ZrPCl in P3m1, (0001) biaxial strain, ε = +2.4%; DFT (LDA); energy relative to the unstrained cell 9.946 meV/atom; mean in-plane stress, positive in tension 2.899 GPa
MoW₂NbSi₈ in Cmmm, (100) biaxial strain, ε = -1.5%; DFT (r2SCAN); longest distance from Si to its first shell of neighbours 2.637 Å; strain normal to the (100) plane 0.512 %
AgMn₂Te₄ in Fd-3m; DFT (PBEsol); volume 25.5 Å³/atom
Li3Cu5O4 in C2; DFT (r2SCAN); mean distance from the Li site to its first shell of neighbours 1.966 Å
CdCo2O3 in P3m1, at 16 GPa; DFT (PBEsol) (remark: doubtful); spin polarisation near the Fermi level -47.43 %
LuTlSSe in R3m; DFT (r2SCAN) (remark: doubtful: it includes the strain energy of another functional's geometry); formation energy -1.65 eV/atom
ordered Si₃.₅Ge₁.₅C₂ in Imm2; MACE-MPA-0 (machine-learned potential) (remark: without LO-TO splitting); highest zone-center phonon frequency 595 cm-1
TlCe₃ in Pm-3m; DFT (PBEsol); formation energy -0.09 eV/atom